rhombohedral graphite (C) [R-3m], +1.5% biaxial strain in the (0001) plane
functional: rev-vdW-DF2
strain perpendicular to the (0001) plane: 0.285 %

RbFeCl₃ [P6₃/mmc], -1% biaxial strain in the (0001) plane
functional: r²SCAN
strain perpendicular to the (0001) plane: 0.396 %

TiTa2NbC4 [R3m], -2% biaxial strain in the (0001) plane
functional: GGA-PBEsol
strain perpendicular to the (0001) plane: 1.377 %

ordered W₀.₇₅Mo₀.₂₅ [R3̄m], +2% biaxial strain in the (0001) plane
functional: r²SCAN
strain perpendicular to the (0001) plane: -1.555 %

rhombohedral BaTiO3 [R3m], +3% biaxial strain in the (0001) plane
functional: GGA-PBEsol
strain perpendicular to the (0001) plane: -0.765 %

MnCo₃ [R3̄m], -0.5% biaxial strain in the (0001) plane
functional: GGA-PBEsol
strain perpendicular to the (0001) plane: 0.317 %

ordered Ge₀.₅Si₀.₅O₂ [P6₃], -1% biaxial strain in the (0001) plane
functional: GGA-PBE
strain perpendicular to the (0001) plane: 0.301 %

ordered AlP₀.₈₇₅As₀.₁₂₅ [R3m], -0.75% biaxial strain in the (0001) plane
functional: GGA-PBE
strain perpendicular to the (0001) plane: 0.388 %